* Ge-doped cubic BN (F-43m) with 1.56% of the N sites substituted (1.3×10²¹ cm⁻³), neutral dopant in a 3m configuration, repeated periodically, cell clamped at the dopant-free r2SCAN lattice, SO coupling ignored: LAK on r²SCAN geometries (remark: not checked against measurements; another form is close in energy, and other methods may prefer it) theoretical mean energy of the lowest majority-spin impurity band in the gap (above the valence band edge) 1.43 eV, theoretical bottom of the lowest majority-spin impurity band in the gap (above the valence band edge) 1.19 eV, theoretical top of the lowest majority-spin impurity band in the gap (above the valence band edge) 1.74 eV, filling of the lowest majority-spin impurity band in the gap 100 %, share on Ge of the lowest majority-spin impurity band in the gap 32 %, share on Ge's neighbors of the lowest majority-spin impurity band in the gap 28 %